* CoNi3Si8 (Cmmm), -0.8% uniaxial strain along [010]: DFT-PBEsol volume per atom 12.8 Å3/atom